Computed values

Crystal & Symmetry & Theory & Remark & E$_{mix}$ (ref. PbSe and PbTe, both Fm$\bar{3}$m) [meV atom⁻¹] \\
\hline
Pb4Te3Se & Pm-3m & GFN1-xTB (tight binding) & doubtful: the cell and its end members may not have kept one structure & 36.80 \\